DFT results

r²SCAN+D3(BJ) predicts that C<sub>18</sub>H<sub>4</sub>Cl<sub>4</sub>N<sub>4</sub>S<sub>4</sub> (space group P-1, no. 2) (under 2 GPa) (remark: doubtful: the cell isn't fully relaxed) has a harmonic mean of the directional hole effective masses of 0.959 mₑ.
TASK predicts that TiHfYKO<sub>6</sub> (space group F-43m, no. 216) (remark: doubtful) has a harmonic mean of the directional hole effective masses of 1.255 mₑ.
LDA gives monoclinic ScOF (space group P21/c) (+2% biaxial strain in the (001) plane, other dimensions held) (remark: doubtful) a harmonic mean of the directional hole effective masses of 1.600 mₑ.
LAK gives VTaO<sub>5</sub> (space group Pmc2<sub>1</sub>, no. 26) (remark: doubtful) a harmonic mean of the directional hole effective masses of 6.151 mₑ.
LDA gives SrB2PtO6 (space group R-3) (-1.2% biaxial strain in the (0001) plane) a harmonic mean of the directional hole effective masses of 1.942 mₑ, a strain-induced change in total energy of 2.154 meV per atom and an average in-plane normal stress (+ tensile, − compressive) of -2.591 GPa.
r²SCAN+D3(BJ) predicts that C2H6N4Se2 (space group P21/c) has a harmonic mean of the directional hole effective masses of 1.426 mₑ.
AM05 predicts that Mg2Pb2Zn3S7 (space group Cm) has a harmonic mean of the directional hole effective masses of 1.346 mₑ.
PBEsol predicts that Cs2MgSnSe4 (space group I-42m) has a harmonic mean of the directional hole effective masses of 0.585 mₑ, a G<sub>H</sub> of 10.91 GPa, a VRH-averaged elastic modulus E of 27.84 GPa, an elastic modulus C<sub>11</sub> of 36.74 GPa and an elastic modulus C<sub>12</sub> of 9.54 GPa.
r²SCAN predicts that SnCd<sub>3</sub>Si<sub>2</sub>O<sub>8</sub> (space group C2/m, no. 12) (remark: doubtful) has a harmonic mean of the directional hole effective masses of 4.914 mₑ.
PBEsol gives lithium aluminum ditelluride (LiAlTe<sub>2</sub>) (space group I-42d, no. 122) (using the LiGaTe<sub>2</sub> cell parameters) a harmonic mean of the directional hole effective masses of 0.412 mₑ.
r²SCAN predicts that Sc<sub>3</sub>LuC<sub>3</sub> (space group Cc, no. 9) has a harmonic mean of the directional hole effective masses of 0.187 mₑ.
LAK predicts that aluminium tetraoxycarbide (Al<sub>4</sub>CO<sub>4</sub>) (space group Cmc2<sub>1</sub>, no. 36) (under +4.5% shear between [010] and [100]) (remark: doubtful) has a harmonic mean of the directional hole effective masses of 5.266 mₑ.
LDA gives ordered InSe<sub>0.5</sub>S<sub>0.5</sub> (space group P-6m2, no. 187) (+1% isotropic strain within the (0001) plane) (remark: doubtful: the gap is so narrow that the bands may be inverted) a harmonic mean of the directional hole effective masses of 0.096 mₑ.
LDA gives C2H8NO2P (space group P21/c) a harmonic mean of the directional hole effective masses of 1.965 mₑ.
LAK gives K<sub>6</sub>OSe<sub>2</sub> (space group P-3m1, no. 164) (remark: doubtful) a harmonic mean of the directional hole effective masses of 1.857 mₑ.
PBEsol predicts that CoPbLiH<sub>6</sub> (space group P3m1, no. 156) (remark: doubtful) has a harmonic mean of the directional hole effective masses of 2.055 mₑ.
PBEsol gives LiLaF<sub>4</sub> (space group P4/mmm, no. 123) (remark: doubtful) a harmonic mean of the directional hole effective masses of 2.683 mₑ.
rVV10 predicts that C<sub>10</sub>H<sub>6</sub>O<sub>6</sub> (space group C2/c, no. 15) (under 3 GPa) (remark: doubtful) has a harmonic mean of the directional hole effective masses of 2.000 mₑ.
r²SCAN gives TlLaSeTe (space group R3m, no. 160) a harmonic mean of the directional hole effective masses of 0.327 mₑ, a G<sub>H</sub> of 17.94 GPa, a VRH-averaged elastic modulus E of 45.45 GPa, an elastic modulus C<sub>11</sub> of 60.74 GPa and an elastic modulus C<sub>12</sub> of 19.38 GPa.
PBEsol gives Rb4SnPb3Br12 (space group I4/m) a harmonic mean of the directional hole effective masses of 0.189 mₑ.
mTASK gives Rh<sub>3</sub>Li<sub>2</sub>NaS<sub>6</sub> (space group R-3, no. 148) (+1.6% [0001] uniaxial strain, lateral dimensions fixed) a harmonic mean of the directional hole effective masses of 1.238 mₑ.
r²SCAN predicts that Rh<sub>5</sub>Ta<sub>4</sub>P<sub>5</sub> (space group I-4, no. 82) (under 4 GPa) (remark: doubtful) has a harmonic mean of the directional hole effective masses of 1.039 mₑ.
GLLB-SC gives MgPbS<sub>2</sub> (space group P3m1, no. 156) (under 4 GPa) a harmonic mean of the directional hole effective masses of 0.641 mₑ.
mBJ gives ScAgSe2 (space group P-3m1) (+0.75% biaxial strain in the (10-10) plane) a harmonic mean of the directional hole effective masses of 0.371 mₑ.